Task: estimate the MACE-MPA-0 (machine-learned potential) result for tetragonal CNOTi$_6$ [P4$_2$nm].
Answer: volume per atom 12.6 Å³/atom

Q: What does DFT (PBEsol) give for orthorhombic Sc-Ir-Co compound Sc$_3$Ir$_2$Co [Cmmm]?
A: The volume per atom is 15.7 Å³/atom.